Crystal & Theory & Remark & Dissociation energy at 0 K [eV] \\
\hline
the gas-phase dissociation MoO(OH)2⁺ → Mo(OH)2⁺ + O & ωB97M-V//ωB97X-D3(BJ) & not checked against measurements & 5.69 \\
the gas-phase dissociation Si(OMe)2(OEt)⁻ → Si(OMe)2 + OEt⁻ & ωB97M-V//ωB97X-D3(BJ) & not checked against measurements & 2.58 \\